Computed values

HfO2/SiO2 on Si(001), O atom (bonded to 3 Hf at 2.05 to 2.08 Å; 1.4 Å from the defect's centre; 2.6 Å into the amorphous HfO2 from the SiO2/HfO2 interface nearest the channel's upper face) at an O vacancy (charge 0; 1.6 Å into the amorphous HfO2 from the SiO2/HfO2 interface nearest the channel's upper face) in a stack; HSE06 ΔSCF (remark: atoms' shifts narrowly missed their lab check; one small model of the interface; atoms move off their sites; the defect has rebonded away from its first site); O 1s core-level shift relative to the same atom in the defect-free structure: -0.02 eV
SiO2 on Si(001) under 1.5% biaxial compression, added O atom (bonded to 2 Si at 1.61 to 1.62 Å with an angle of 157°; 4.1 Å into the amorphous SiO2 from the interface) at interstitial O (charge -1; spin moment 1 μB; 4.1 Å into the amorphous SiO2 from the interface) in a stack; PBEsol ΔSCF on HSE06 geometries (remark: atoms' shifts narrowly missed their lab check; one small model of the interface; the mean of any spin-split line; includes a wider rearrangement of the stack; atoms move off their sites; a lower structure may be missing; not converged with the cell's size); oxygen 1s binding energy minus its average over the interior of the amorphous SiO2 lacking the defect: -0.51 eV
SiO2 on Si0.75Ge0.25(001) biaxially strained to the Si lattice constant, O atom (bonded to 2 Si at 1.57 to 1.75 Å with an angle of 136°; 2.3 Å from the defect's centre; 3.1 Å into the amorphous SiO2 from the interface) at interstitial H (charge -1; 4.5 Å into the amorphous SiO2 from the interface) in a stack; r2SCAN ΔSCF on HSE06 geometries (remark: atoms' shifts narrowly missed their lab check; one small model of the interface; the alloy is an ordered stand-in); oxygen 1s binding energy minus its average over the interior of the amorphous SiO2 lacking the defect: -2.67 eV
amorphous gallium zinc oxide with an atomic Ga:Zn ratio of 1:2, O atom (neighbours Zn at 1.89 Å (which has 4 O), Zn at 1.91 Å (4 O), Zn at 2.00 Å (3 O), Zn at 2.04 Å (4 O); 3.69 Å from the defect) at an O vacancy holding one H (charge -1; as H on metal; the missing O was bonded to 1 Ga and 3 Zn; nearest metals Ga at 1.8 Å, Zn at 2.1 Å, Zn at 2.2 Å, Zn at 2.8 Å and Zn at 3.2 Å); HSE06 ΔSCF on r2SCAN geometries (remark: not checked against measurements; a learned potential made the glass; metals trap two of the electrons, and in HSE06 such forms are almost never as stable as charge +1; without the cell's charged background, about 0.2 eV higher per unit of positive charge); O 1s core-level binding energy shift relative to the O average in the defect-free film: -0.14 eV
a-HfO2-coated a-In2O3, O atom (bonded to 1 Hf at 2.06 Å and 2 In at 2.08 to 2.12 Å; 2.6 Å from the defect's centre; 0.5 Å into the amorphous HfO2 from the interface) at an O vacancy with added F (charge +1; 2.3 Å into the amorphous HfO2 from the interface) in a stack; r2SCAN ΔSCF on HSE06 geometries (remark: atoms' shifts narrowly missed their lab check; one small model of the interface); O 1s core-level shift relative to the same atom in the defect-free structure: 0.56 eV
Al2O3 on GaN(0001), O atom (bonded to 3 Al at 1.73 to 1.90 Å; 4.3 Å from the defect's centre; 2.9 Å into the amorphous Al2O3 from the interface at the Ga face (0001) of GaN) at interstitial H (charge -1; 3.3 Å into the amorphous Al2O3 from the interface at the Ga face (0001) of GaN) in a stack; r2SCAN ΔSCF on HSE06 geometries (remark: atoms' shifts narrowly missed their lab check; one small model of the interface; the glass has partly ordered; includes a wider rearrangement of the stack); O 1s core-level shift relative to the same atom in the defect-free structure: -0.08 eV
a-In–Ga–Zn–O with cation ratio In:Ga:Zn = 2:3:1, O atom (neighbours Ga at 1.84 Å (which has 4 O), Ga at 1.91 Å (5 O), In at 2.37 Å (5 O), In at 2.39 Å (6 O); 3.91 Å from the defect) at an O vacancy holding one H (charge -1; as H on metal; the missing O was bonded to 2 In, 1 Ga and 1 Zn; nearest metals In at 1.7 Å, Zn at 2.2 Å, Ga at 2.3 Å, In at 3.1 Å and Ga at 3.4 Å); HSE06 ΔSCF on r2SCAN geometries (remark: not checked against measurements; a learned potential made the glass; it may ionize in a larger cell; metals trap two of the electrons, and in HSE06 such forms are almost never as stable as charge +1; without the cell's charged background, about 0.2 eV higher per unit of positive charge); O 1s core-level binding energy shift relative to the O average in the defect-free film: 0.36 eV
amorphous gallium zinc oxide with an atomic Ga:Zn ratio of 2:1, O atom (of a hydroxyl; neighbours Ga at 1.85 Å (which has 4 O), Ga at 2.09 Å (5 O); H at 0.987 Å; 0.99 Å from the defect) at interstitial H (charge +1; as a hydroxyl; nearest metals Ga at 2.3 Å, Ga at 2.4 Å, Ga at 2.6 Å, Zn at 2.6 Å and Zn at 3.0 Å); HSE06 ΔSCF on r2SCAN geometries (remark: a learned potential made the glass; without the cell's charged background, about 0.2 eV higher per unit of positive charge); O 1s core-level binding energy shift relative to the O average in the defect-free film: 0.92 eV
hydroxylated hexagonal La2O3(0001) (10.0 OH/nm²), surface O atom (bonded to H and 2 La; accepting an H bond from N; 0.1 Å above the adsorbate-free surface's top heavy atom) beside intact adsorbed aniline, surface coverage 0.83 nm⁻²; HSE06 ΔSCF on r2SCAN+rVV10 geometries (remark: its lab check passed, but had no case like this; one of several forms of this termination; the surface is metastable, as it has a lower form; the substrate's O line converged slowly; a bond of the surface opens; a little less sure, as it converged slowly); binding energy offset of the oxygen 1s photoemission peak from the substrate's own peak: 2.51 eV
glassy Ga2O3, O atom (neighbours Ga at 1.88 Å (which has 4 O), Ga at 1.90 Å (4 O), Ga at 1.94 Å (4 O); 2.56 Å from the defect) at an O vacancy (charge 0; the missing O was bonded to 3 Ga; nearest metals Ga at 1.4 Å, Ga at 1.8 Å, Ga at 2.2 Å, Ga at 2.8 Å and Ga at 3.0 Å); LAK ΔSCF on r2SCAN geometries (remark: not checked against measurements; a learned potential made the glass); O 1s core-level binding energy shift relative to the O average in the defect-free film: 0.75 eV
monoclinic HfO2(010) between W(110) electrodes with 5.6 more O per nm², O atom (bonded to 3 Hf at 2.04 to 2.09 Å; 3.0 Å from the defect's centre; 4.4 Å into the monoclinic HfO2(010) from the electrode's outer plane) at Si on Hf's site (2.0 Å into the monoclinic HfO2(010) from the electrode's outer plane) in a stack; r2SCAN ΔSCF (remark: atoms' shifts narrowly missed their lab check; one small model of the interface; includes a wider rearrangement of the stack); O 1s core-level shift relative to the same atom in the defect-free structure: -0.71 eV
SiO2 on 4H-SiC(1-100), O atom (bonded to 2 Si at 1.65 Å with an angle of 116°; bonded to the added Si; 1.6 Å into the amorphous SiO2 from the interface) at Si on C's site (charge 0; 0.2 Å into the amorphous SiO2 from the interface) in a stack; PBEsol ΔSCF on HSE06 geometries (remark: atoms' shifts narrowly missed their lab check; one small model of the interface); oxygen 1s binding energy minus its average over the interior of the amorphous SiO2 lacking the defect: -0.90 eV; O 1s initial-state shift with respect to the average binding energy in the interior of the amorphous SiO2 without the defect: 0.03 eV; O 1s final-state shift, referenced to the mean peak position in the interior of the pristine amorphous SiO2: -0.93 eV
glassy InGaZnO4, O atom (neighbours Ga at 1.83 Å (which has 4 O), In at 2.18 Å (6 O), In at 2.21 Å (6 O); 3.71 Å from the defect) at an O vacancy with one H 2.3 Å away (charge -1; as H on metal; the missing O was bonded to 1 In and 2 Ga; the metals nearest to the vacant site are Ga at 1.5 Å, Zn at 1.6 Å, Zn at 2.3 Å, Ga at 2.5 Å and Ga at 3.0 Å); r2SCAN ΔSCF (remark: not checked against measurements; a learned potential made the glass; metals trap two of the electrons, and in HSE06 such forms are almost never as stable as charge +1; without the cell's charged background, about 0.2 eV higher per unit of positive charge); O 1s core-level binding energy shift relative to the O average in the defect-free film: -0.12 eV
orthorhombic Hf0.5Zr0.5O2 slab between the (111) surfaces of two TiN electrodes, O atom (bonded to 1 Zr at 2.02 Å and 3 Ti at 2.07 to 2.12 Å; 2.9 Å from the defect's centre; 1.1 Å outside the electrode's outer plane that the polarization points towards) at Cl on O's site (1.6 Å into the orthorhombic Hf0.5Zr0.5O2 from the electrode's outer plane that the polarization points towards) in a stack; PBEsol ΔSCF on r2SCAN geometries (remark: atoms' shifts narrowly missed their lab check; one small model of the interface; includes a wider rearrangement of the stack; atoms move off their sites; the stack's own moments are left out); O 1s core-level shift relative to the same atom in the defect-free structure: 0.25 eV; O 1s chemical shift due to initial-state effects, relative to the same atom in the defect-free system: 0.13 eV; screening part of the defect-induced O 1s core-level shift (same atom, with vs. without the defect): 0.12 eV
a-ZrO2-coated a-SiO2, O atom (bonded to 1 H at 0.96 Å and 3 Zr at 2.24 to 2.50 Å; bonded to the added H; 1.8 Å into the amorphous ZrO2 from the interface) at interstitial H (charge +1; 0.9 Å into the amorphous ZrO2 from the interface) in a stack; PBEsol ΔSCF on HSE06 geometries (remark: atoms' shifts narrowly missed their lab check; one small model of the interface; includes a wider rearrangement of the stack); oxygen 1s binding energy minus its average over the interior of the amorphous ZrO2 lacking the defect: 1.90 eV; O 1s initial-state shift with respect to the average binding energy in the interior of the amorphous ZrO2 without the defect: 0.92 eV; O 1s final-state shift, referenced to the mean peak position in the interior of the pristine amorphous ZrO2: 0.98 eV
monoclinic HfO2(010) film contacted on both sides by Pt(111), O atom (bonded to 4 Hf at 2.08 to 2.30 Å; 3.8 Å from the defect's centre; 4.1 Å into the monoclinic HfO2(010) from the electrode's outer plane) at interstitial N (1.2 Å outside the electrode's outer plane) in a stack; r2SCAN ΔSCF (remark: atoms' shifts narrowly missed their lab check; one small model of the interface; the shift's zero is unsure by a few tenths of an eV); O 1s XPS chemical shift relative to the average binding energy 3–5.5 Å from the metal electrode in defect-free monoclinic HfO2(010): 0.19 eV
amorphous indium gallium oxide with an atomic In:Ga ratio of 2:1, O atom (neighbours Ga at 1.93 Å (which has 4 O), In at 2.11 Å (5 O), In at 2.23 Å (5 O), In at 2.31 Å (6 O); 2.26 Å from the defect) at an O vacancy holding one H (charge +1; as H on metal; the missing O was bonded to 4 In; nearest metals In at 2.1 Å, In at 2.1 Å, In at 2.4 Å, In at 2.5 Å and Ga at 3.4 Å); HSE06 ΔSCF on r2SCAN geometries (remark: not checked against measurements; a learned potential made the glass; without the cell's charged background, about 0.2 eV higher per unit of positive charge); O 1s core-level binding energy shift relative to the O average in the defect-free film: 0.42 eV
amorphous In-Ga-Zn oxide (In:Ga:Zn = 3:2:1), O atom (neighbours Ga at 1.84 Å (which has 4 O), Ga at 1.92 Å (5 O), In at 2.08 Å (6 O)), defect-free, quenched sample 3; LAK ΔSCF on r2SCAN geometries (remark: not checked against measurements; a learned potential made the glass); O 1s core-level binding energy shift relative to the O average in the defect-free film: -0.29 eV
GeO2 on (111)-oriented Ge, O atom (bonded to 2 Ge at 1.73 to 1.79 Å with an angle of 136°; 3.6 Å from the defect's centre; 0.5 Å into the amorphous GeO2 from the interface) at a Ge dangling bond (backed by three Ge) (charge 0; spin moment 1 μB; 1.0 Å into the Ge from the interface) in a stack; HSE06 ΔSCF (remark: atoms' shifts narrowly missed their lab check; one small model of the interface; the mean of any spin-split line); oxygen 1s binding energy minus its average over the interior of the amorphous GeO2 lacking the defect: -0.96 eV
amorphous indium gallium oxide with an atomic In:Ga ratio of 1:1, O atom (of a hydroxyl; neighbours Ga at 2.01 Å (which has 5 O), In at 2.13 Å (5 O), In at 2.44 Å (6 O); H at 0.982 Å; 0.98 Å from the defect) at interstitial H (charge -1; as a hydroxyl; nearest metals Ga at 2.3 Å, Ga at 2.5 Å, In at 2.6 Å, Ga at 2.6 Å and In at 2.9 Å); r2SCAN ΔSCF (remark: a learned potential made the glass; metals trap two of the electrons, and in HSE06 such forms are almost never as stable as charge +1; includes a lasting rearrangement of the glass; without the cell's charged background, about 0.2 eV higher per unit of positive charge); O 1s core-level binding energy shift relative to the O average in the defect-free film: 0.85 eV
monoclinic HfO2(001) on amorphous SiO2, O atom (bonded to 1 Si at 1.59 Å and 1 Hf at 1.99 Å with an angle of 141°; 4.6 Å from the defect's centre; 1.3 Å into the amorphous SiO2 from the interface) at an O vacancy (charge -1; spin moment 1 μB; 0.6 Å into the amorphous SiO2 from the interface) in a stack; PBEsol ΔSCF on HSE06 geometries (remark: atoms' shifts narrowly missed their lab check; one small model of the interface; the mean of any spin-split line); O 1s core-level shift relative to the same atom in the defect-free structure: -0.32 eV
a-Ta2O5 functionalized with OH at 4.7 groups/nm², O atom (in C4H14N2OZr; bonded to H and Zr; accepting an H bond from O, donating an H bond to O) of the adsorbed product of the step O-Zr(NMe2)3* + H2O → O-Zr(NMe2)2(OH)* + HNMe2 (earlier: Zr(NMe2)4 binds at O-H and loses NMe2 as HNMe2), surface coverage 0.79 nm⁻²; HSE06 ΔSCF on r2SCAN+rVV10 geometries (remark: not checked against measurements; one small patch, and a learned potential made the glass; the surface is metastable, as it has a lower form; one NMe2 had taken a further hydrogen beforehand, which the equation doesn't show; the product may have lower forms); O 1s core-level shift with respect to O bound to 2 H atoms in gaseous H2O: -3.90 eV
non-crystalline HfO2 on top of a single WS2 monolayer, O atom (bonded to 2 Hf at 1.97 to 1.98 Å with an angle of 102°; 0.0 Å from the defect's centre; 1.2 Å into the amorphous HfO2 from the interface) at an O dangling bond (backed by two Hf) (charge -1; 1.2 Å into the amorphous HfO2 from the interface) in a stack; r2SCAN ΔSCF on HSE06+D3(BJ) geometries (remark: atoms' shifts narrowly missed their lab check; one small model of the interface); O 1s core-level shift relative to the same atom in the defect-free structure: -2.64 eV
rutile GeO2 (P42/mnm), Al on Ge's site next to As on Ge's site, charge 0, atom: O with 1 As at 1.80 Å, 1 Al at 1.91 Å and 1 Ge at 1.93 Å, 1.8 Å from the defect; PBEsol ΔSCF on r2SCAN geometries (remark: such values missed their lab check); O 1s XPS chemical shift relative to the defect-free host: 0.09 eV
a-HfO2-coated a-InGaZnO4, O atom (bonded to 1 H at 1.01 Å, 2 In at 2.13 to 2.30 Å and 1 Hf at 2.49 Å; bonded to the added H; 1.1 Å into the amorphous InGaZnO4 from the interface) at Hf on Ga's site with added H (charge +2; 2.3 Å into the amorphous InGaZnO4 from the interface) in a stack; HSE06 ΔSCF (remark: atoms' shifts narrowly missed their lab check; one small model of the interface; includes a wider rearrangement of the stack); O 1s core-level shift relative to the same atom in the defect-free structure: 1.76 eV
m-ZrO2, substitutional gold impurity at the zirconium site, charge +1, atom: O with 3 Zr at 2.07 to 2.14 Å, 2.9 Å from the defect; PBEsol ΔSCF on r2SCAN geometries (remark: such values missed their lab check); ΔE_B(O 1s) relative to the same site in the perfect lattice: -0.46 eV; O 1s core-level binding energy shift relative to the average over O sites in the perfect crystal: -0.23 eV
amorphous La2O3 on amorphous HfO2, O atom (bonded to 4 La at 2.25 to 3.14 Å; 6.3 Å from the defect's centre; 4.9 Å into the amorphous La2O3 from the other interface) at an O vacancy (charge +1; spin moment 1 μB; 3.5 Å into the amorphous La2O3 from the interface) in a stack; PBEsol ΔSCF on HSE06 geometries (remark: atoms' shifts narrowly missed their lab check; one small model of the interface; the mean of any spin-split line); oxygen 1s binding energy minus its average over the interior of the amorphous La2O3 lacking the defect: -0.11 eV
non-crystalline HfO2 on top of a single WSe2 monolayer, O atom (bonded to 4 Hf at 2.05 to 2.76 Å; 4.0 Å from the defect's centre; 3.9 Å into the amorphous HfO2 from the other interface) at interstitial H (charge -1; 6.6 Å into the amorphous HfO2 from the interface) in a stack; PBEsol ΔSCF on HSE06+D3(BJ) geometries (remark: atoms' shifts narrowly missed their lab check; one small model of the interface; includes a wider rearrangement of the stack); oxygen 1s binding energy minus its average over the interior of the amorphous HfO2 lacking the defect: -0.52 eV; O 1s initial-state shift with respect to the average binding energy in the interior of the amorphous HfO2 without the defect: -0.51 eV; O 1s final-state shift, referenced to the mean peak position in the interior of the pristine amorphous HfO2: -0.01 eV
Si(100)-(2×1), with one OH and one H on each dimer, and every OH on the same side of the row, O atom (in C4H12O4Ti; bonded to C and Ti; accepting an H bond from O) of reacted Ti(OMe)4 (turned into C4H13O5Ti (with OH from the slab, on Si)), coverage 0.85 per nm²; r2SCAN ΔSCF on r2SCAN+rVV10 geometries (remark: not checked against measurements; the surface is metastable, as it has a lower form; other products may be lower); core-level O 1s binding-energy shift (relative to O bonded to C and Ti in gaseous Ti(OMe)4): -1.23 eV; initial-state part of the O 1s shift (relative to O bonded to C and Ti in gaseous Ti(OMe)4): 0.13 eV; final-state (screening) part of the O 1s shift (relative to O bonded to C and Ti in gaseous Ti(OMe)4): -1.36 eV
a-HfO2-coated a-InGaZn4O7, O atom (bonded to 1 In at 2.08 Å and 2 Hf at 2.08 to 2.21 Å; 1.0 Å into the amorphous HfO2 from the interface) in a stack; r2SCAN ΔSCF on HSE06 geometries (remark: atoms' shifts narrowly missed their lab check; one small model of the interface); core-level shift (CLS) of O 1s from its mean binding energy at interior sites of the amorphous HfO2: -0.27 eV
amorphous In-Ga oxide (In:Ga = 1:5), O atom (neighbours Ga at 1.87 Å (which has 4 O), Ga at 1.97 Å (4 O), In at 2.27 Å (5 O), In at 2.47 Å (6 O); 1.48 Å from the defect) at an O vacancy (charge +2; the missing O was bonded to 3 Ga; nearest metals Ga at 1.6 Å, Ga at 2.0 Å, Ga at 2.1 Å, In at 2.9 Å and Ga at 3.6 Å); LAK ΔSCF on r2SCAN geometries (remark: not checked against measurements; a learned potential made the glass; without the cell's charged background, about 0.2 eV higher per unit of positive charge); O 1s core-level binding energy shift relative to the O average in the defect-free film: 0.71 eV
monoclinic HfO2 (P21/c), cobalt in an interstitial position, charge -1, atom: O with 4 Hf at 2.09 to 2.35 Å, 2.9 Å from the defect; HSE06 ΔSCF on r2SCAN geometries (remark: such values missed their lab check); ΔE_B(O 1s) relative to the same site in the perfect lattice: -0.75 eV; O 1s core-level binding energy shift relative to the average over O sites in the perfect crystal: -0.49 eV